Simulation summary

formula, system, functional, work function [eV]
MoN2Ti, "(10-10) film, around 7 Å in thickness", PW91, 4.25